DFT results

Crystal  Case  Functional  Remark  Result
clean (0001) surface of ruthenium  reaction Ru(C6H6)(chd) → C12H13Ru* + H* (by C-H scission; Ru(C6H6)(chd) = (benzene)(1,3-cyclohexadiene)ruthenium) at a full inhibitor layer of (dimethylamino)trimethylsilane (bound by SiMe3(NMe2) → SiC5H14N* + ½ H2; 1.9 per nm²), less one molecule per cell,, A = 1.57 nm², P = 10 Pa  transition-state theory on rev-vdW-DF2//r2SCAN+rVV10  not checked against measurements; a higher saddle may lie on the way; with estimated vibrations  Arrhenius activation energy of the reaction from the adsorbed state (250 °C) 0.05 eV; log10 of the rate constant of the reaction from the adsorbed state in s⁻¹ (250 °C) 12.6; log10 of the reverse rate constant in s⁻¹ (250 °C) 9.5; log10 of the reaction probability per collision (250 °C) 0.0
amorphous Ta2O5 with 4.7 OH per nm²  reaction O-H* + Ru(C6H6)(chd) → O-Ru(C6H6)(chd·H)* (Ru(C6H6)(chd) = (benzene)(1,3-cyclohexadiene)ruthenium), 1.27 nm² cell, gas at 10 Pa  transition-state theory on HSE06-D3(BJ)//r2SCAN+rVV10  r2SCAN+rVV10 missed its lab check on sticking probabilities; a lower path may exist; one patch of a glass that a learned potential made; the slab has a lower form  Arrhenius activation energy of the reaction from the adsorbed state (250 °C) 0.59 eV; log10 of the rate constant of the reaction from the adsorbed state in s⁻¹ (250 °C) 6.8; log10 of the forward rate per site in s⁻¹, ignoring the reverse reaction (250 °C) 4.1
amorphous HfO2 surface bearing 6.7 OH groups per nm²  reaction OH* + toluidine → C7H8N* + H2O (toluidine = p-toluidine), A = 1.19 nm², P = 10 Pa  transition-state theory on optB88-vdW//r2SCAN+rVV10  r2SCAN+rVV10 missed its lab check on sticking probabilities; one patch of a glass that a learned potential made; with estimated vibrations  Arrhenius activation energy of the reaction from the adsorbed state (250 °C) 1.01 eV; log10 of the rate constant of the reaction from the adsorbed state in s⁻¹ (250 °C) 3.1; log10 of the reaction probability per collision (250 °C) -6.8
a-Si3N4 slab terminated by NH2 (4.3 nm⁻²) and NH (4.3 nm⁻²)  reaction AlH3(NMe3) → AlH3* + NMe3 (AlH3(NMe3) = trihydrido(trimethylamine)aluminium), A = 1.16 nm², P = 10 Pa  transition-state theory on optB88-vdW//r2SCAN+rVV10  r2SCAN+rVV10 missed its lab check on sticking probabilities; its edge-sharing tetrahedra may be unusually reactive; one patch of a glass that a learned potential made; the saddle may be that of another motion; the slab has a lower form  Arrhenius activation energy of the reaction from the adsorbed state (250 °C) 0.35 eV; log10 of the rate constant of the reaction from the adsorbed state in s⁻¹ (250 °C) 10.4; log10 of the reverse rate constant in s⁻¹ (250 °C) 10.1; log10 of the reaction probability per collision (250 °C) 0.0
amorphous Al2O3 with 7.2 OH per nm²  reaction Mo(cht)(CO)3 → Mo(cht)(CO)2* + CO (Mo(cht)(CO)3 = tricarbonyl(cycloheptatriene)molybdenum) at a full inhibitor layer of acetylacetone (enol) (bound by Hacac + OH* → C5H7O2* + H2O; 3.6 per nm²), less one molecule per cell,, 1.11 nm² cell, gas at 10 Pa  transition-state theory on ωB97M-V//r2SCAN+rVV10  not checked against measurements; a lower path may exist; an unconfirmed saddle; one patch of a glass that a learned potential made; the slab has a lower form; with estimated vibrations  Arrhenius activation energy of the reaction from the adsorbed state (250 °C) 2.51 eV; log10 of the rate constant of the reaction from the adsorbed state in s⁻¹ (250 °C) -12.3; log10 of the reverse rate constant in s⁻¹ (250 °C) 9.0; log10 of the reaction probability per collision (250 °C) -23.6
clean (111) surface of copper  reaction Ru(EtCp)2 → C14H17Ru* + H* (by C-H scission; Ru(EtCp)2 = bis(ethylcyclopentadienyl)ruthenium) at a full inhibitor layer of acetic acid (bound by AcOH → C2H3O2* + ½ H2; 6.7 per nm²), less one molecule per cell,, A = 1.48 nm², P = 10 Pa  transition-state theory on optB88-vdW//r2SCAN+rVV10  not checked against measurements; an unconfirmed saddle; the inhibitors move aside, over an unknown barrier; with estimated vibrations  Arrhenius activation energy of the reaction from the adsorbed state (250 °C) 1.73 eV; log10 of the rate constant of the reaction from the adsorbed state in s⁻¹ (250 °C) -2.8; log10 of the reverse rate constant in s⁻¹ (250 °C) 9.9; log10 of the reaction probability per collision (250 °C) -13.6
clean (110) surface of tungsten  reaction HfCl4 → HfCl3* + Cl* at a full inhibitor layer of methanesulfonic acid (bound by MeSO3H → CH3SO3* + ½ H2; 6.1 per nm²), less one molecule per cell,, A = 1.48 nm², P = 10 Pa  transition-state theory on rev-vdW-DF2//r2SCAN+rVV10  not checked against measurements; from a constrained structure, not a true saddle; the inhibitors move aside, over an unknown barrier; the top may be a constrained point on the way into the layer; with estimated vibrations  Arrhenius activation energy of the reaction from the adsorbed state (250 °C) 0.82 eV; log10 of the rate constant of the reaction from the adsorbed state in s⁻¹ (250 °C) 5.6; log10 of the reverse rate constant in s⁻¹ (250 °C) 5.9; log10 of the forward rate per site in s⁻¹, ignoring the reverse reaction (250 °C) 1.3
amorphous SiO2 surface bearing 4.1 OH groups per nm²  reaction O-H* + MoCl5 → O-MoCl4* + HCl at a full inhibitor layer of acetic acid (bound by AcOH + OH* → C2H3O2* + H2O; 3.4 per nm²), less one molecule per cell,, A = 1.45 nm², P = 10 Pa  transition-state theory on optB88-vdW//r2SCAN+rVV10  not checked against measurements; one patch of a glass that a learned potential made; the slab has a lower form; with estimated vibrations  Arrhenius activation energy of the reaction from the adsorbed state (400 °C) 1.16 eV; log10 of the rate constant of the reaction from the adsorbed state in s⁻¹ (400 °C) 4.5; log10 of the reverse rate constant in s⁻¹ (400 °C) 6.9; log10 of the rate constant of desorption of the gaseous product in s⁻¹ (400 °C) 13.1; log10 of the reaction probability per collision (400 °C) -4.7
Si(100)-2×1:Cl, with a single Cl on every dimer atom  reaction Cl* + AsH3 → AsH2* + HCl, A = 1.18 nm², P = 10 Pa  transition-state theory on r2SCAN+rVV10  this method missed its lab check on sticking probabilities  Arrhenius activation energy of the reaction from the adsorbed state (250 °C) 1.09 eV; log10 of the prefactor of the reaction from the adsorbed state in s⁻¹ (250 °C) 10.6; log10 of the rate constant of the reaction from the adsorbed state in s⁻¹ (250 °C) 0.2; log10 of the reverse rate constant in s⁻¹ (250 °C) 8.3; log10 of the reaction probability per collision (250 °C) -13.2
disordered RuO2 adlayer on Ru(0001) with surface OH coverage of 3.8 per nm² (model of native RuOx on Ru)  reaction O-H* + MoF6 → O-MoF5* + HF, A = 1.57 nm², P = 10 Pa  transition-state theory on optB88-vdW//r2SCAN+rVV10  r2SCAN+rVV10 missed its lab check on sticking probabilities; a higher saddle may lie on the way; a structure isn't fully relaxed; its electronic state is in doubt; one patch of a glass that a learned potential made; the reference surface relaxed to a lower form  Arrhenius activation energy of the reaction from the adsorbed state (250 °C) 0.33 eV; log10 of the rate constant of the reaction from the adsorbed state in s⁻¹ (250 °C) 9.8; log10 of the reverse rate constant in s⁻¹ (250 °C) 8.4; log10 of the reaction probability per collision (250 °C) 0.0
bare Pt(111)  reaction Mo(C6H6)2 → C12H11Mo* + H* (by C-H scission), 1.07 nm² cell, gas at 10 Pa  transition-state theory on r2SCAN+rVV10  this method missed its lab check on sticking probabilities; crowded by its periodic images; its electronic state is in doubt; the adsorbed molecule has a nearly broken bond  Arrhenius activation energy of the reaction from the adsorbed state (250 °C) 1.31 eV; log10 of the prefactor of the reaction from the adsorbed state in s⁻¹ (250 °C) 13.9; log10 of the rate constant of the reaction from the adsorbed state in s⁻¹ (250 °C) 1.3
TiN(111) terminated by a full O overlayer where the next N plane would sit, with one H per three O  reaction O-H* + HfCl4 → O-HfCl3* + HCl at a full inhibitor layer of trimethoxy(propyl)silane (bound by Si(nPr)(OMe)3 + H* → SiC5H13O2* + CH4O; 1.8 per nm²), less one molecule per cell,, A = 1.62 nm², P = 10 Pa  transition-state theory on optB88-vdW//r2SCAN+rVV10  not checked against measurements; with estimated vibrations  Arrhenius activation energy of the reaction from the adsorbed state (250 °C) 0.62 eV; log10 of the rate constant of the reaction from the adsorbed state in s⁻¹ (250 °C) 7.1; log10 of the reverse rate constant in s⁻¹ (250 °C) 3.3; Arrhenius activation energy of desorption of the gaseous product (250 °C) 0.31 eV; log10 of the rate constant of desorption of the gaseous product in s⁻¹ (250 °C) 11.4; log10 of the reaction probability per collision (250 °C) 0.0